First-principles data

formula	symmetry	experimental value	functional	remark	formation enthalpy [eV/atom]
WFe4	I4/mmm	-	DFT-HSE06	-	0.15
LiFe2IO6	R3	-	DFT (LDA)	doubtful: it includes the strain energy of another functional's geometry	-1.35
CaScGe2	Amm2	-	DFT-PBEsol	-	-0.72
PbCd2S3	Imm2	-	AM05	doubtful: it includes the strain energy of another functional's geometry	-0.46
ilmenite-type MgGeO3	R-3	MgGeO3 (phase not stated): formation enthalpy = -1208.3 kJ/mol, or -2.5046 eV/atom (298 K)	DFT (LDA)	-	-2.55
SrYAl3Ga	R3m	-	vdW-DF2	-	-0.37
Ba4TeSeH4	Cmmm	-	SevenNet-0 (machine-learned potential)	-	-1.10
WTiN	C2/m	-	BLYP	doubtful: it includes the strain energy of another functional's geometry	-0.62
CdSnSeO6	P312	-	DFT-PBEsol	-	-1.12
SrCa2LaNi	P4/mmm	-	r2SCAN+rVV10	doubtful: it includes the strain energy of another functional's geometry	-0.05
W2PtRu	Amm2	-	DFT-r2SCAN	-	-0.01
PtSi2	Fm-3m	-	GAM	-	-0.38
TiCoNiAl	F-43m	-	PET-OMat-S (machine-learned potential)	-	-0.60
Pb4MgS3Se2	I4mm	-	DFT-HSE06	-	-0.72
SrYRu2Ge2	P4mm	-	DFT-r2SCAN	-	-0.62
ZrTiTe4Br4	C2	-	r2SCAN+rVV10	-	-1.09
Ni2CuGa3	P-3m1	-	DFT (LDA)	-	-0.31
ordered MnS0.25Te0.75	R3m	-	BLYP	not the ground state; doubtful: it includes the strain energy of another functional's geometry	-0.28
NbRh2Cu	P4/mmm	-	DFT-r2SCAN	-	-0.42
GaPO4	I-4	GaPO4 (trigonal, P3121): formation enthalpy = -1413 kJ/mol	BLYP	-	-1.99
MgHg2Te3	Cmc2_1	-	optB86b-vdW	-	-0.32
Ni4AgIn	Cmmm	-	DFT-PBEsol	-	0.05
RbVOBrCl3	P1	-	DFT-HSE06	-	-1.66
NbRuRhPt	Pmmm	-	DFT (LDA)	doubtful: it includes the strain energy of another functional's geometry	-0.52